DFT results

[r²SCAN on HSE06 geometries] beta-gallium oxide (C2/m), pair made of an indium-on-gallium substitution and an iron-on-gallium substitution (InGa–FeGa), charge 0, spin 5/2, on the Ga site with 6 O at a mean 2.00 Å and the Ga site with 6 O at a mean 2.00 Å, about C1 symmetry, nucleus: In with 6 O at 2.08 to 2.19 Å, part of the defect, 3.1 Å from the atom with the most spin: NQCC of ¹¹⁵In = 97.6 MHz, integrated spin magnetization in the atom's Voronoi volume = 0.003 electrons